2H-phase MoTe2 (P63/mmc) with 1.56% P-for-Te substitution (dopant concentration 4.1×10²⁰ cm⁻³), non-SOC calculation, bulk layered phase, ordered array of charge-neutral dopants, undoped lattice constants from r2SCAN+rVV10 by LAK on r2SCAN+rVV10 geometries (remark: not checked against measurements) => energy of the conduction valley at K relative to the band edge in the undoped host 0.171 eV, change on doping of the K conduction-band valley energy relative to EC -0.031 eV, depth of the K hole valley below the top of the valence band in the undoped host 0.025 eV